Computed values

bare CoSi2(111), ending in a Si-Co-Si trilayer, surface Co atom (bonded to 7 Si, and to I and Ti of the adsorbate; 0.4 Å below the adsorbate-free surface's top heavy atom; one of 2 alike) beside reacted TiI4 (split into I3Ti (on Co and Si) and I (on Co and Si)), coverage 0.91 per nm²
functional: RPBE ΔSCF on r2SCAN+rVV10 geometries
remark: its lab check passed, but had no case like this; its calibration, in a metal, may not carry over; other products may be lower
core-level Co 2p3/2 binding energy (from the Fermi level, calibrated to one measured line): 778.48 eV

β-Si₃N₄(0001) with NH₂ and NH coverages of 6.0 and 6.0 nm⁻², band of the umbrella of CH3 bonded to C (one mode per cell) at the reacting site after the step N-H* + Ru(EtCp)(dmpd) → N-Ru(EtCp)* + Hdmpd (dmpd = 2,4-dimethylpentadienyl), 1.5 nm² surface cell
functional: rev-vdW-DF2
remark: not checked against measurements; the product may have lower forms
infrared intensity (per cell, field normal to the surface): 2.0 km/mol

bare GaAs(110), C atom (bonded to 3 C) of intact adsorbed Pt(MeCp)Me3, coverage 0.74 per nm²
functional: r2SCAN+rVV10
remark: partly dissociated, with a bond stretched by over 18%
shortest bond length C-C: 1.41 Å
longest bond length C-C: 1.49 Å
height above the adsorbate-free surface's top heavy atom: 2.5 Å

bare GaN(10-10), surface N atom (bonded to 3 Ga, and to Zr of the adsorbate; 0.1 Å below the adsorbate-free surface's top heavy atom; one of 2 alike) beside intact adsorbed ZrCl4, coverage 1.01 per nm²
functional: HSE06 ΔSCF on r2SCAN+rVV10 geometries
remark: its lab check passed, but had no case like this
core-level N 1s binding energy (from the vacuum level of the adsorbate-free surface, calibrated to one measured line): 401.84 eV
core-level N 1s binding-energy shift (relative to the substrate's own line): 0.05 eV

gas-phase ion-pair formation e⁻ + Hf(NH2)2(NMe2) → Hf(NH2)2⁻ + NMe2⁺ (rearranged) + e⁻
functional: r2SCAN-D4//ωB97X-D3(BJ)
remark: not checked against measurements
thermochemical threshold energy at 0 K: 9.67 eV

the aqueous oxidation of the Si-Si bond of SiH(SiH3)2-SiH3 (a cluster model of silicon) by H2O2, 2 further explicit waters, etchant at 1 mol/L, multistep oxidation
functional: ωB97M-V/SMD//B3LYP-D4
remark: this method missed its lab check
Gibbs energy of the reactant complex relative to the separated reactants (25 °C): 27.8 kJ/mol
Gibbs energy of the first transition state relative to the separated reactants (Si-O forms, 25 °C): 121.9 kJ/mol
Gibbs energy of the intermediate relative to the separated reactants (with the bond whole, 25 °C): 110.8 kJ/mol
Gibbs energy of the second transition state relative to the separated reactants (Si-O forms, Si-Si breaks, O-O breaks and H transfer, 25 °C): 129.5 kJ/mol
Gibbs energy of the product complex relative to the separated reactants (25 °C): -455.3 kJ/mol

gas-phase dissociative ionization e⁻ + Ru(CO)(tBu-dad) → Ru(CO)⁺ + tBu-dad + 2 e⁻, tBu-dad: 1,4-di-tert-butyl-1,4-diazabutadiene
functional: r2SCAN-D4//ωB97X-D3(BJ)
remark: not checked against measurements; a ground state's spin is unsure
thermochemical threshold energy at 0 K: 10.85 eV

reactant complex of the gas-phase protolysis Mo((CH3)3CN)2(N(CH3)2)2 + CH3CH(CH3)OH → Mo(CH3CH(CH3)O)((CH3)3CN)2(N(CH3)2) + HN(CH3)2, spin-zero state
functional: PBE0-D3(BJ)//ωB97X-D3(BJ)
remark: not checked against measurements
enthalpy at 298 K relative to the separated reactants: -32.8 kJ/mol

AlCl₃* dissociating into AlCl₂* and Cl* on Al/Ni-terminated NiAl (110) precovered with 2.4 1-dimethylamino-2-propoxide per square nanometre, 1.64 nm² cell, dmap: 1-dimethylamino-2-propoxide
functional: rev-vdW-DF2
remark: this method missed its lab check on clean surfaces' barriers; the layer has a lower arrangement that the search missed; the saddle has no imaginary mode on a rigid slab; the layer rearranges into a higher form than its reference, and a lower one may exist; any barrier to entering the layer is left out
energy of the transition state relative to the gas-phase reactant: -2.03 eV

a-InGaZnO (In:Ga:Zn = 3:2:1), In atom (neighbours O at 2.01, 2.10, 2.11 and 2.21 Å; H at 1.75 Å; nearest metal In at 3.16 Å; 1.75 Å from the defect) at an O vacancy holding two H (charge 0; as two H on metals; the missing O was bonded to 3 In and 1 Ga; nearest metals In at 2.1 Å, Ga at 2.2 Å, In at 2.4 Å, In at 2.4 Å and Ga at 3.7 Å)
functional: LAK on r2SCAN geometries
remark: such values missed their lab check, which had only other elements; a learned potential made the glass
quadrupole coupling C_Q of ¹¹⁵In: -177 MHz
field-gradient asymmetry η: 0.06

antipolar orthorhombic (Pbca) ZrO2 with Ga on 6.25% of the cation sites and compensating vacancies on 1.56% of the O sites, clamped to the polar phase's (111) plane at -2% biaxial strain, in its own lowest orientation, one quasi-random Zr30Ga2O63 cell
functional: r2SCAN+rVV10
volume per cation site: 32.76 Å³
mean in-plane stress (positive if tensile): -7.3 GPa

gold (Fm-3m, no. 225), Ca solute atom at an Au lattice site, coherent TB on (111),
functional: PBEsol on rescaled r2SCAN geometries (VASP)
remark: not checked against measurements
segregation energy (on the site nearest the fault plane, negative if bound): -0.010 eV
segregation energy (on the lowest site near the fault, negative if bound): -0.019 eV

bare monoclinic HfO2(-111), recoil ejection of O from the surface, kick along the outward normal to the O atom, which has 4 O-Hf bonds to the surface and lies 1.94 Å below the highest atom, 1.31 nm² cell at 0 K
functional: r2SCAN meta-GGA
mean length of its O-Hf bonds to the surface (before the kick): 2.17 Å
Bader charge of the kicked O (before the kick): -1.34 e
mean Bader charge of the Hf bonded to it (before the kick): 2.61 e

p(2×1)-O/Mo(110) (0.5 ML, threefold hollow), N atom (in C9H24N3Zr; bonded to 2 C and Zr; one of 2 alike) of reacted Zr(NEtMe)4 (split into C9H24N3Zr (on Mo and O) and C3H8N (on Mo)), surface concentration Γ = 0.55 nm⁻²
functional: RPBE ΔSCF on r2SCAN+rVV10 geometries
remark: not checked against measurements; other products may be lower
core-level N 1s binding-energy shift (relative to N bonded to 2 C and Zr in gaseous Zr(NEtMe)4, after adding the adsorbate-free surface's work function): -0.08 eV

interstitial O near the interface of HfSiO4 on Si(001), 7.1 Å into the amorphous HfSiO4 from interface 2, the lower (001) face of Si against HfSiO4, bonded to 1 Hf + 1 O at charge 0, bonded to 1 Hf + 1 Si at charge -2
functional: TASK
remark: one site in one model; shallow levels aren't counted
stable charge across the gap of Si: -2 e

a-In-Ga-O (cation ratio In:Ga = 2:1), O atom (bonded to 3 In and 1 Ga; 2.37 Å from the defect) at interstitial H (charge -1; as a hydroxyl; nearest metals In at 2.1 Å, In at 2.4 Å, In at 2.4 Å, In at 2.7 Å and In at 2.8 Å)
functional: LAK on r2SCAN geometries
remark: such values missed their lab check; a learned potential made the glass; the structure isn't a minimum in HSE06; it may ionize in a larger cell; metals trap two of the electrons, and in HSE06 such forms are almost never as stable as charge +1
quadrupole coupling C_Q of ¹⁷O: 2.84 MHz

unpassivated MgO(100) surface, reaction Mg(dmae)* + Hdmae(g) → Mg(dmae)2* + H* (on O) (dmae = 2-dimethylaminoethoxide) at a top Mg atom (originally bonded to 5 O), 1.41 nm² supercell
functional: r2SCAN+rVV10
remark: not checked against measurements; a state may be metastable; crowded by its periodic images
reaction energy of the ligand's uptake: -1.14 eV

non-polar orthorhombic (Pbcn) HfO2 with Y on 6.25% of the cation sites and compensating vacancies on 1.56% of the O sites, with the dopants filling adjacent cation planes in turn, normal to the polar phase's c axis, σ = 0, Hf₃₀Y₂O₆₃ supercell
functional: DFT (PBEsol)
remark: not checked against measurements
energy relative to the polar Pca21 phase: 77.4 meV per formula unit

alpha-quartz silica (P3₂21, no. 154), substitutional sulfur on the oxygen site adjacent to interstitial copper (S_O–Cuᵢ), charge 0, spin 1/2, about C1 symmetry, nucleus: Cu with 2 O at 2.15 to 2.22 Å, 1 S at 2.22 Å and 1 Si at 2.26 Å, part of the defect and with the most spin
functional: r2SCAN on HSE06 geometries
remark: transition-metal guests' couplings missed their lab check; this charge is never the stable one; much of the isotropic part may be the PAW potential's error; the orbital term is left out, and may be large
isotropic ⁶³Cu hyperfine coupling a: 1432 MHz

carbon (Fd-3m, no. 227), substitutional beryllium dopant adjacent to a substitutional silicon dopant (BeC–SiC), charge -1, spin 1/2, about C3v symmetry, nucleus: C with 4 C at 1.54 to 1.56 Å, 4.23 Å from the atom with the most spin, mean of 3 alike
functional: HSE06 hybrid DFT
principal ¹³C hyperfine value (smallest in size): 6.87 MHz
principal ¹³C hyperfine value (middle in size): 7.17 MHz
principal ¹³C hyperfine value (largest in size): 8.90 MHz
core-polarization part of the isotropic ¹³C hyperfine coupling: -0.16 MHz

a-InGaZnO (In:Ga:Zn = 2:3:1), O atom (bonded to 1 In and 2 Ga; to 1 In, 2 Ga and 1 Zn without the defect; 3.04 Å from the defect) at interstitial H (charge -1; as a hydroxyl; nearest metals Zn at 2.3 Å, Zn at 2.4 Å, In at 2.6 Å, Ga at 2.6 Å and Ga at 2.7 Å)
functional: HSE06 on r2SCAN geometries
remark: such values missed their lab check; a learned potential made the glass; metals trap two of the electrons, and in HSE06 such forms are almost never as stable as charge +1; includes a lasting rearrangement of the glass
quadrupole coupling C_Q of ¹⁷O: 3.65 MHz

cubic yttrium oxide (Ia-3, no. 206), oxygen vacancy adjacent to interstitial hydrogen (V_O–Hᵢ), charge +1, C1 symmetry, local vibrational mode: the 2nd highest of 3
functional: HSE06 at r2SCAN's lattice
remark: the H fills the vacancy
harmonic wavenumber: 868 cm-1

hafnium diboride (P6/mmm, no. 191), vacancy-mediated zirconium diffusion, substitutional on the Hf site, paired with V_Hf
functional: PBEsol on r2SCAN geometries
remark: not checked against measurements; may not be converged with the cell's size
solute-vacancy binding energy (positive if they attract): -0.01 eV

wurtzite beryllium oxide (P6₃mc, no. 186), substitutional lanthanum on the beryllium site (LaBe), net charge +1 e
functional: HSE06 (partly with r2SCAN force constants) + T-matrix
remark: not checked against measurements; the defect's scattering is probably a little low; a charged defect's resonance can depend on the cell's size
lowest resonant phonon-scattering frequency (sharp or broad, from the scattering phase shifts): 2.7 THz

orthorhombic tantalum(V) nitride, substitutional palladium on the tantalum site (PdTa), Wyckoff position 4c, coordinated by 6 N at an average distance of 2.08 Å
functional: r2SCAN meta-GGA
distance from the Pd atom to its nearest neighbour, N (charge +3): 2.03 Å
displacement of the Pd atom from the lattice site (charge +3): 0.84 Å
distance from the Pd atom to its nearest neighbour, N (charge -1): 2.03 Å
displacement of the Pd atom from the lattice site (charge -1): 0.04 Å
distance from the Pd atom to its nearest neighbour, N (charge -2): 1.98 Å
displacement of the Pd atom from the lattice site (charge -2): 0.14 Å

the aqueous cleavage of the Si-N bond of Si(NH2)3-NH2 (a cluster model of silicon nitride) by H3PO4, no further explicit waters, etchant at 1 mol/L, an alternative to the lowest path found, associative path
functional: PBE0-D3(BJ)/SMD//B3LYP-D4
remark: this method missed its lab check; ωB97M-V's Si-N barriers are far below those from measured etch rates
Gibbs energy barrier at 25 °C (largest rise from the reactants or any minimum reached first): 38.1 kJ/mol

β-Ga2O3 (C2/m), Li on Ga's site, charge 0, spin 1, on the Ga site with 4 O at a mean 1.84 Å, about C1 symmetry, nucleus: Ga with 6 O at 1.92 to 2.08 Å, 4.41 Å from the atom with the most spin
functional: HSE06 hybrid DFT
remark: the isotropic part lacks core polarization
isotropic ⁶⁹Ga hyperfine coupling a: -27.9 MHz
axial ⁶⁹Ga hyperfine coupling b (A∥ = a + 2b): 0.25 MHz

wurtzite Al₀.₇₅Sc₀.₂₅N with oxygen substituted on 6.25% of anion sites and a compensating cation-vacancy concentration of 2.08% of cation sites, (0001)-oriented film at 0% biaxial strain, single Al₃₅Sc₁₂N₄₅O₃ special quasirandom structure, lowest unconstrained polarization-switching path found for 48 formula units
functional: DFT (PBEsol)
remark: not checked against measurements
switching barrier: 69.0 meV per formula unit

α-quartz GeO2 (P3121), Al on Ge's site next to Al on Ge's site, in its lowest form at each charge
functional: HSE06 hybrid DFT
remark: the pair may not be bound; not checked against measurements
lowest principal value of the elastic dipole (positive if it expands the crystal) (charge -2, Fermi level at the valence band top): -0.9 eV
middle principal value of the elastic dipole (positive if it expands the crystal) (charge -2, Fermi level at the valence band top): 1.7 eV
highest principal value of the elastic dipole (positive if it expands the crystal) (charge -2, Fermi level at the valence band top): 2.5 eV

amorphous Al₂O₃ with a surface OH density of 7.2 nm⁻², N atom (in C12H33N4Zr; bonded to H, 2 C and Zr; donating an H bond to O) of reacted Zr(NEtMe)4 (turned into C12H33N4Zr (with H from the slab, on O)), surface concentration Γ = 0.45 nm⁻²
functional: r2SCAN ΔSCF on r2SCAN+rVV10 geometries
remark: its lab check passed, but had no case like this; one small patch, and a learned potential made the glass; the surface is metastable, as it has a lower form; other products may be lower
core-level N 1s binding energy (from the vacuum level of the adsorbate-free surface, calibrated to one measured line): 404.64 eV

bare bixbyite In2O3(111), F atom (bonded to C; one of 6 alike) of intact adsorbed hexafluoroacetylacetone (enol), coverage 0.56 per nm²
functional: r2SCAN ΔSCF on r2SCAN+rVV10 geometries
remark: not checked against measurements
core-level F 1s binding-energy shift (relative to F bonded to C in gaseous Hhfac, a mean over 6 such atoms): -1.63 eV
initial-state part of the F 1s shift (relative to F bonded to C in gaseous Hhfac, a mean over 6 such atoms): -0.68 eV
final-state (screening) part of the F 1s shift (relative to F bonded to C in gaseous Hhfac, a mean over 6 such atoms): -0.95 eV

Si₃H₈* → SiH₃SiH₂SiH₂* + H* on Si-terminated C54-TiSi₂(111) with preadsorbed CH₃CH(CH₃)O at 4.4 nm⁻², supercell area of 1.36 nm²
functional: r2SCAN+rVV10//rev-vdW-DF2
remark: the same calculation in rev-vdW-DF2 missed its lab check on clean surfaces' barriers; the layer has a lower arrangement that the search missed; the saddle has no imaginary mode on a rigid slab; the surface itself rearranges; counts from the reactant's rearranged layer; the top may be too high, as its layer is in a higher form than the reactant's; the search may have missed a lower arrangement of the layer; the barrier may be too low, as DFT didn't follow the whole path; it binds differently on the clean surface
energy of the transition state less that on the clean surface, both relative to the gas: 2.18 eV